1. C (space group Fd-3m), Be on C's site next to N on C's site, charge -1, atom: N with 3 C at 1.51 Å and 1 Be at 1.65 Å, part of the defect: PBEsol ΔSCF on r2SCAN geometries (remark: such values missed their lab check; one k-point can split like atoms by about 0.3 eV) N 1s core-level shift with respect to N_C in the +1 charge state -3.37 eV
2. pristine TiN(100), N atom (in C12H29N3Ta; bonded to C and Ta, and to Ti of the surface) of the adsorbed product of the step Ta(NtBu)(NEt2)3 → Ta(NtBu)(NEt2)2* + NEt2*, at a coverage of 0.86/nm²: RPBE ΔSCF on r2SCAN+rVV10 geometries (remark: not checked against measurements; the product may have lower forms; the hole is probably overscreened in this small cell) core-level N 1s binding-energy shift (relative to N bonded to C and Ta in gaseous Ta(NtBu)(NEt2)3, after adding the adsorbate-free surface's work function) -1.41 eV
3. surface-hydroxylated m-ZrO<sub>2</sub>(-111) (4.5 OH_br/nm²), N atom (in C9H24N3Zr; bonded to 2 C and Zr, and to Zr of the surface; one of 2 alike) of the adsorbed product of the step O-H* + Zr(NEtMe)4 → O-Zr(NEtMe)3* + HNEtMe, at a coverage of 0.75/nm²: PBEsol ΔSCF on r2SCAN+rVV10 geometries (remark: not checked against measurements; the product may have lower forms) shift in nitrogen 1s binding energy from that of nitrogen bonded to 2 C and Zr in gaseous tetrakis(ethylmethylamino)zirconium -0.19 eV
4. epitaxial Al<sub>0.25</sub>Ga<sub>0.75</sub>N on GaN(0001) with no misfit strain relaxation, N atom (bonded to 1 H at 1.00 Å and 3 Ga at 1.95 to 1.96 Å; bonded to the added H; 3.8 Å into the GaN from the interface at the N face (000-1) of GaN) at interstitial H (charge +1; 2.8 Å into the GaN from the interface at the N face (000-1) of GaN) in a stack: HSE06 ΔSCF (remark: atoms' shifts narrowly missed their lab check; one small model of the interface; the alloy is an ordered stand-in) N 1s binding energy shift referenced to the average in the interior of defect-free GaN 1.24 eV